Ru self-diffusion along the (11-21)[1-100] symmetric tilt grain boundary in hcp Ru by RPBE (remark: the same calculation in r2SCAN missed its lab check) -> vacancy formation energy Ev^f (Ru) 1.83 eV, ruthenium self-interstitial formation energy 5.82 eV